Computed values

formula & system & functional & remark & mean reaction energy per adsorbate for forming the adlayer from CH$_4$(g) and H$_2$(g), at 8.0 nm⁻² [eV] \\
\hline
CHC/Mo(110) & cell cross-section 1.12 nm^2 & RPBE//rev-vdW-DF2 & a forced packing, past saturation & 2.72 \\